r2SCAN+rVV10 with HSE06 band edges predicts that the cubic Sc3InN(100)/orthorhombic Ba2ZnAs2(110) interface, coincidence cell 2 (remark: this method failed a lab check: a barrier's change between two metals on one substrate) has a Schottky barrier to the conduction band of 0.0432 eV and a Schottky barrier to the valence band of 1.07 eV.
r2SCAN+rVV10 with HSE06 band edges gives Fddd TiSi2(001) on C2/c Ta2O5(100) (remark: this method failed a lab check: a barrier's change between two metals on one substrate) a Schottky barrier to the conduction band of 0.714 eV and a Schottky barrier to the valence band of 3.97 eV.
r2SCAN+rVV10 with HSE06 band edges gives P-6m2 TaN(10-10) on C2/m As2Te3(100) (remark: this method failed a lab check: a barrier's change between two metals on one substrate) a Schottky barrier to the conduction band of 0.576 eV and a Schottky barrier to the valence band of 0.0887 eV.
r2SCAN+rVV10 with HSE06 band edges gives Im-3m K(110) on P63/mmc WS2(0001) (remark: this method failed a lab check: a barrier's change between two metals on one substrate) a Schottky barrier to the conduction band of 0.430 eV and a Schottky barrier to the valence band of 1.07 eV.
r2SCAN with HSE06 band edges gives ZrN in contact with Ga2AsSb(001) (remark: this method failed a lab check: a barrier's change between two contacts on one III–V crystal; this method failed a lab check: a barrier's change between two nitrides or other such compounds on Si or Ge) a Schottky barrier to the conduction band of 0.329 eV and a Schottky barrier to the valence band of 0.0829 eV.
r2SCAN with HSE06 band edges predicts that Rh2Si in contact with InAs(001) (remark: this method failed a lab check: a barrier's change between two contacts on one III–V crystal; this method failed a lab check: a barrier's change between two nitrides or other such compounds on Si or Ge) has a Schottky barrier to the conduction band of -0.265 eV and a Schottky barrier to the valence band of 0.514 eV.
r2SCAN+rVV10 with HSE06 band edges gives the cubic YP(100)/rhombohedral CaCN2(01-12) interface (remark: this method failed a lab check: a barrier's change between two metals on one substrate) a Schottky barrier to the conduction band of 2.43 eV and a Schottky barrier to the valence band of 2.42 eV.
r2SCAN+rVV10 with HSE06 band edges predicts that the monoclinic Ni3Sn4(100)/tetragonal WO3(001) interface (remark: this method failed a lab check: a barrier's change between two metals on one substrate) has a Schottky barrier to the conduction band of -0.675 eV and a Schottky barrier to the valence band of 2.34 eV.
r2SCAN+rVV10 with HSE06 band edges predicts that Pnma PtSi(101) on C2/c CaGa4O7(110) (remark: this method failed a lab check: a barrier's change between two metals on one substrate) has a Schottky barrier to the conduction band of 0.881 eV and a Schottky barrier to the valence band of 3.60 eV.
r2SCAN+rVV10 with HSE06 band edges predicts that the cubic SrTl(110)/trigonal Sm2O2Se(01-11) interface (remark: this method failed a lab check: a barrier's change between two metals on one substrate; 4f levels left out) has a Schottky barrier to the conduction band of 0.951 eV and a Schottky barrier to the valence band of 2.02 eV.
r2SCAN+rVV10 with HSE06 band edges predicts that the cubic PdCu3(110)/cubic CdTe(110) interface (remark: this method failed a lab check: a barrier's change between two metals on one substrate) has a Schottky barrier to the conduction band of 0.231 eV and a Schottky barrier to the valence band of 1.06 eV.
r2SCAN+rVV10 with HSE06 band edges gives the tetragonal MoSi2(001)/trigonal GeO2(10-11) interface (remark: this method failed a lab check: a barrier's change between two metals on one substrate) a Schottky barrier to the conduction band of 0.872 eV and a Schottky barrier to the valence band of 4.56 eV.